DFT results

Q: What does r2SCAN give for a Ga atom (bonded to 5 O; 3.67 Å from the defect) at an O vacancy (charge 0; the missing O was bonded to 1 In and 3 Ga; nearest metals Ga at 1.3 Å, In at 2.2 Å, Ga at 2.4 Å, Ga at 3.0 Å and In at 3.5 Å) in a-InGaO (In:Ga = 1:5) (remark: such values missed their lab check; a learned potential made the glass)?
A: The quadrupole coupling C_Q of ⁷¹Ga is -19.9 MHz and the field-gradient asymmetry η is 0.48.

Q: What does r2SCAN+rVV10 give for a surface Ni atom (bonded to 6 Si; 1.4 Å below the surface's top heavy atom; one of 4 alike) of bare, unpassivated NiSi(010) (space group No. 62, Pnma setting, b shortest) (remark: the thin slab distorts; the surface is metastable, as it has a lower form)?
A: The shortest bond length Ni-Si is 2.30 Å and the longest bond length Ni-Si is 2.50 Å.

Task: estimate the HSE06 on r2SCAN geometries result for a Ga atom (bonded to 4 O; 3.93 Å from the defect) at interstitial H (charge -1; as a hydroxyl; nearest metals Zn at 2.3 Å, Ga at 2.3 Å, In at 2.5 Å, Ga at 2.8 Å and In at 2.8 Å) in a-InGaZnO<sub>4</sub> obtained at a quenching rate of 3 K ps⁻¹ (remark: such values missed their lab check; a learned potential made the glass; it may ionize in a larger cell; metals trap two of the electrons, and in HSE06 such forms are almost never as stable as charge +1).
Answer: quadrupole coupling C_Q of ⁷¹Ga -12.7 MHz

Task: estimate the transition-state theory on CCSD(T)//PBE0-D3(BJ) result for the gas-phase reaction SnH3(NHMe) → SnH2 + MeNH2 (remark: not checked against measurements).
Answer: log10 of the high-pressure rate constant in s⁻¹ (200 °C) -8.2, log10 of the high-pressure rate constant in s⁻¹ (300 °C) -4.5 and log10 of the high-pressure rate constant in s⁻¹ (400 °C) -1.8

Q: What does rev-vdW-DF2 give for the dissociation of adsorbed SiClN(CH<sub>3</sub>)<sub>2</sub> into adsorbed SiN(CH<sub>3</sub>)<sub>2</sub> and Cl on the Si/Ti-terminated Ti<sub>5</sub>Si<sub>3</sub>(0001) surface (remark: not checked against measurements; the program warned about an electronic state)?
A: The reaction energy (each species adsorbed separately) is -0.94 eV.

Task: estimate the HSE06 result for Pca2₁ ZrO<sub>2</sub> with Ga on 6.25% and Ta on 6.25% of the cation sites (stress-free, one quasi-random Zr28Ga2Ta2O64 cell, single domain, axis 1 the long one and 3 along the polarization as counted from fluorite) (remark: not checked against measurements).
Answer: piezoelectric constant e33 -1.78 C/m², piezoelectric constant e31 -3.01 C/m², piezoelectric constant e32 -2.17 C/m², piezoelectric constant e15 -0.51 C/m² and piezoelectric constant e24 0.75 C/m²

Q: What does binary-encounter-Bethe (BEB) theory on Hartree-Fock orbitals with an ωB97M-V threshold give for gaseous GeH(NMe2)2 (name: bis(dimethylamido)hydridogermanium) (remark: not checked against measurements)?
A: The peak total electron-impact ionization cross section is 19.2 Å² and the electron energy at the peak of the ionization cross section is 73 eV.

Task: estimate the PBEsol ΔSCF on r2SCAN+rVV10 geometries result for a surface O atom (bonded to Hf, and to Hf of the adsorbate; accepting an H bond from O; level with the adsorbate-free surface's top heavy atom) beside the adsorbed product of the step O-Hf(NEtMe)3* → O-HfH(NEtMe)2* + MeN=CHMe (earlier: Hf(NEtMe)4 binds at O-H and loses NEtMe as HNEtMe) on hydroxylated monoclinic HfO<sub>2</sub> (-111) facet with 2.3 terminal OH and 2.3 μ-OH groups per nm² (coverage 0.76 per nm²) (remark: its lab check passed, but had no case like this; the product may have lower forms).
Answer: core-level O 1s binding energy (from the vacuum level of the adsorbate-free surface, calibrated to one measured line) 535.24 eV and core-level O 1s binding-energy shift (relative to the substrate's own line) -0.10 eV

Task: estimate the PBEsol result for the RP-type layered perovskite Sr<sub>3</sub>Ti<sub>2</sub>O<sub>7</sub> ((001) film at 0% biaxial strain, space group I4/mmm) (remark: not checked against measurements).
Answer: strain energy relative to the stress-free cell 0.0 meV per formula unit and mean in-plane stress (positive if tensile) 0.0 GPa

Task: estimate the r2SCAN+rVV10//rev-vdW-DF2 result for the dissociation of adsorbed AlH<sub>3</sub>F into adsorbed AlH<sub>3</sub> and F on the Al/Rh-terminated RhAl(110) surface (remark: this method puts whole depositions too far uphill).
Answer: reaction energy (each species adsorbed separately) 1.06 eV

Task: estimate the r2SCAN-D4/SMD//B3LYP-D4 result for the conversion of HF and Si(NH<sub>2</sub>)(NHSiH<sub>3</sub>)<sub>3</sub> to SiH<sub>3</sub>(NH<sub>2</sub>) and SiF(NH<sub>2</sub>)(NHSiH<sub>3</sub>)<sub>2</sub> in an aqueous medium (undissociated molecules at 1 mol/L in pure water, no explicit solvent) (remark: checked against only a few measurements; the continuum hydrates HF too weakly).
Answer: Gibbs energy of reaction at 25 °C -86.7 kJ/mol

Task: estimate the CCSD(T)//ωB97X-D3(BJ) result for the gas-phase dissociation AsH2(NHtBu) → AsH2 + NHtBu (remark: not checked against measurements).
Answer: bond dissociation energy at 0 K 2.52 eV

Q: What does rev-vdW-DF2 give for Al(C<sub>2</sub>H<sub>5</sub>)Br(a) → AlBr(a) + C<sub>2</sub>H<sub>5</sub>(a) at the Al-terminated Al<sub>3</sub>Ta(110) surface (remark: this method missed its lab check; the saddle has no imaginary mode on a rigid slab)?
A: The activation barrier from the adsorbed reactant is 0.85 eV.

Q: What does HSE06-D3(BJ)//r2SCAN+rVV10 give for a full inhibitor layer of acetic acid (bound by AcOH + OH* → C2H3O2* + H2O) on a-Ta<sub>2</sub>O<sub>5</sub> with an OH site density of 4.7 sites/nm² (1.27 nm² cell, 3.9 molecules per nm²) (remark: r2SCAN+rVV10 missed its lab check on layers' densities and losses; one patch of a glass that a learned potential made; the slab has a lower form)?
A: The mean reaction energy per molecule is -0.30 eV and the reaction energy of putting back the most weakly held molecule is -0.16 eV.

Q: What does r2SCAN+rVV10 give for the short-circuited Ag/KNbO<sub>3</sub>/Ag heterostructure (tetragonal P4mm film, all layers (001)-oriented) (16 cation planes thick, ending in NbO2 below and KO above, fcc Ag strained to fit the film, abrupt single-domain model, polarized toward the top interface, reached by spontaneous reversal from the opposite polarity) (remark: not checked against measurements; sensitive to the k-mesh; carriers spilled into the film in r2SCAN+rVV10, so barriers and fields reflect a pinned band edge, not the interface)?
A: The electric displacement field in the film's middle is 47.0 μC/cm².

Q: What does optB88-vdW//rev-vdW-DF2 give for CH<sub>2</sub>CH* → C<sub>2</sub>H<sub>2</sub>* + H* on the Si-terminated C54-TiSi<sub>2</sub>(111) surface (remark: the same calculation in rev-vdW-DF2 missed its lab check)?
A: The activation barrier from the adsorbed reactant is 0.68 eV.

Task: estimate the HSE06 (relaxed in HSE06) result for Cl on O's site in amorphous Ga-Zn oxide (Ga:Zn = 1:5) (at an O site originally bonded to Ga at 1.80 Å, Ga at 1.82 Å, Zn at 1.96 Å, Fermi level at the conduction band minimum, against ½Cl2 and ½O2) (remark: a learned potential made the glass; not checked against measurements; one site in one model).
Answer: formation energy (charge +1) 3.06 eV

Q: What does HSE06 ΔSCF on r2SCAN+rVV10 geometries give for a Sb atom (bonded to 3 Si) of gaseous tris(trimethylsilyl)antimony (Sb(SiMe3)3) (isolated molecule) (remark: its lab check passed, but lacked some of these elements; its calibration, in a metal, may not carry over)?
A: The core-level Sb 3d5/2 binding energy (from the vacuum level, calibrated to one measured line) is 532.99 eV.

Q: What does HSE06 give for Mo substituting for Se in free-standing monolayer 2H-WSe<sub>2</sub> (remark: a lower bound, as the guest's own compounds aren't counted; not checked against measurements)?
A: The formation energy when neutral (W-rich, with Mo from bcc Mo) is 4.10 eV and the formation energy when neutral (Se-rich, with Mo from bcc Mo) is 5.07 eV.

Task: estimate the HSE06-D3(BJ)//r2SCAN+rVV10 result for the reaction O-H* + Ru(dmbd)(CO)3 → O-Ru(CO)3(dmbd·H)* (Ru(dmbd)(CO)3 = tricarbonyl(2,3-dimethylbutadiene)ruthenium) at a full inhibitor layer of bis(dimethylamino)dimethylsilane (bound by SiMe2(NMe2)2 + H* → SiC4H12N* + C2H7N; 2.1 per nm²) on a-SiO<sub>2</sub> with an OH site density of 4.1 sites/nm² (1.45 nm² cell) (remark: not checked against measurements; one patch of a glass that a learned potential made; the slab has a lower form).
Answer: transition-state energy (relative to the separated reactants) 2.12 eV, activation barrier (from the adsorbed state) 2.89 eV and reaction energy (from the separated reactants to the adsorbed products) 0.69 eV

Task: estimate the r2SCAN+rVV10//rev-vdW-DF2 result for the reaction CH3C* → CH3* + C* on Si-terminated hexagonal MoSi2(10-11) (remark: not checked against measurements).
Answer: reaction energy (each species adsorbed separately) -0.19 eV

Task: estimate the CCSD(T)//ωB97X-D3(BJ) result for the reaction CoBr(g) → Co(g) + Br(g) (remark: not checked against measurements).
Answer: bond dissociation energy at 0 K 3.50 eV

Q: What does r2SCAN give for the asymmetric 26.5° grain boundary (7 -12 4)/(-13 -6 2) (Σ19) in CsCl-type RuAl (remark: not checked against measurements)?
A: The grain boundary energy is 1.31 J/m².

Task: estimate the B3LYP-D4/C-PCM result for aqueous-phase Si–H bond breaking induced by the OH⁻ ion in the Si native-oxide model cluster Si(OSiH<sub>3</sub>)<sub>3</sub>–H (3 further explicit waters, etchant at 1 mol/L, associative path) (remark: this method missed its lab check).
Answer: Gibbs energy rise at 25 °C (between the two points that set ωB97M-V's barrier) 74.9 kJ/mol

Q: What does a collision-limit estimate on r2SCAN-D4//PBE0-D3(BJ) give for the gas-phase reaction Si(SiH3)(NMe2)3 → Si(SiH3)(NMe2)2 + NMe2 (remark: not checked against measurements)?
A: The log10 of an upper bound on the high-pressure rate constant in s⁻¹ (200 °C) is -18.1, the log10 of an upper bound on the high-pressure rate constant in s⁻¹ (300 °C) is -11.4 and the log10 of an upper bound on the high-pressure rate constant in s⁻¹ (400 °C) is -6.7.

Q: What does ωB97X-D3(BJ) give for the gas-phase reaction Al(CH3CH(CH3)O)(CH3)2 + Si(OCH3)(OSiH3)3 → Al(CH3CH(CH3)O)(CH3O)(CH3) + Si(CH3)(OSiH3)3 (second reactant: a molecular model of a methoxy group; surface modeled: silica)?
A: The reaction entropy at 298 K and 1 bar is -35.6 J/(mol K) and the zero-point contribution to the reaction enthalpy is 4.4 kJ/mol.

Task: estimate the scalar-relativistic MP2 result for an isolated pair of neutral S and Co atoms (lowest electronic state found, head-on collision, by centre-of-mass energy) (remark: not checked against measurements; far from CCSD(T), as second order isn't enough).
Answer: distance of closest approach (at 30 eV) 1.103 Å

Q: What does transition-state theory on HSE06-D3(BJ)//r2SCAN+rVV10 give for MoO2Cl2 adsorbed on OH-functionalized 4H-SiC(0001) with one group on each top-layer Si atom (0.98 nm² cell) (remark: not checked against measurements; on the hexagonally stacked one of this polytype's two terraces)?
A: The log10 of the rate constant of molecular desorption in s⁻¹ (150 °C) is 11.5, the log10 of the rate constant of molecular desorption in s⁻¹ (250 °C) is 12.5 and the log10 of the rate constant of molecular desorption in s⁻¹ (350 °C) is 13.1.

Task: estimate the rev-vdW-DF2//r2SCAN+rVV10 result for the reaction Ru(CO)3(tmm·H)* + H2 → Ru(CO)2(tmm·H)(H2)* + CO on amorphous TiO2 with 4.1 OH per nm², carrying the product of O-H* + Ru(tmm)(CO)3 → O-Ru(CO)3(tmm·H)* (1.46 nm² cell) (remark: not checked against measurements; one patch of a glass that a learned potential made).
Answer: reaction energy (from the separated reactants to the adsorbed products) 0.93 eV, reaction energy (from the separated reactants to the separated products) 1.08 eV and desorption energy of the gaseous product 0.15 eV

Q: What does HSE06+rVV10 on r2SCAN+rVV10 geometries give for one Au atom on free-standing monolayer 1H-MoTe2 with O in place of one Te of the upper face (where it lands from above, in a periodic sheet of 63 atoms)?
A: The highest filled level relative to the vacuum (on the atom's side) is -5.02 eV and the lowest empty level relative to the vacuum (on the atom's side) is -4.19 eV.

Task: estimate the LAK ΔSCF on r2SCAN geometries result for the O atom (of those within 4 Å) whose 1s level changes most at an O vacancy (charge +2) in amorphous In-Ga oxide (In:Ga = 3:1) (remark: not checked against measurements; a learned potential made the glass; without the cell's charged background, about 0.2 eV higher per unit of positive charge; some sites include a lasting rearrangement of the glass).
Answer: core-level O 1s binding-energy shift (relative to its element's mean in the defect-free film, mean over 16 sites) 0.39 eV, core-level O 1s binding-energy shift (relative to its element's mean in the defect-free film, lowest of 16 sites) -0.09 eV, core-level O 1s binding-energy shift (relative to its element's mean in the defect-free film, highest of 16 sites) 1.13 eV, core-level O 1s binding-energy shift (relative to its element's mean in the defect-free film, mean over the 5 sites where it's bonded to 2 In and 1 Ga) 0.33 eV, core-level O 1s binding-energy shift (relative to its element's mean in the defect-free film, mean over the 4 sites where it's bonded to 3 In and 1 Ga) 0.27 eV and core-level O 1s binding-energy shift (relative to its element's mean in the defect-free film, mean over the 4 sites where it's bonded to 4 In) 0.32 eV

Task: estimate the LAK on r2SCAN geometries result for an O atom (neighbours Zn at 1.94 Å (which has 3 O), Ga at 1.97 Å (4 O), Zn at 2.00 Å (4 O), Zn at 2.06 Å (4 O); 2.47 Å from the defect) at an O vacancy (charge +1; the missing O was bonded to 2 In and 2 Zn; nearest metals Zn at 1.8 Å, In at 2.2 Å, In at 2.5 Å, Zn at 2.6 Å and Ga at 3.3 Å) in In-Ga-Zn oxide (amorphous, 1:1:2 metal atomic ratio) (remark: not checked against measurements; a learned potential made the glass; this form is never the stable one in HSE06).
Answer: isotropic ¹⁷O hyperfine coupling -53.0 MHz, principal ¹⁷O hyperfine value (smallest in size) -46.3 MHz, principal ¹⁷O hyperfine value (middle in size) -46.5 MHz and principal ¹⁷O hyperfine value (largest in size) -66.1 MHz